Calculated properties

DFT (PBEsol) predicts that Zr2MoGa2 [P4/mbm] has a formation enthalpy of -0.48 eV per atom.

r2SCAN+SOC gives MgCu2Zn6 [C2/m] a density of states N(E) averaged over approximately E_F ± 0.2 eV of 0.222 states/eV per atom.